First-principles data

r²SCAN run on Na2BaH3Br (I4mm) finished: cell volume per atom = 20 Å³ per atom
r²SCAN run on hexagonal ZrNb2GeC2 (P6_3/mmc) finished: cell volume per atom = 14 Å³ per atom
r2SCAN+rVV10 run on monoclinic Ba(SeCN)2 (C2/c) finished: cell volume per atom = 22 Å³ per atom
r²SCAN run on trigonal HgZnF3 (P-31m) finished: cell volume per atom = 18 Å³ per atom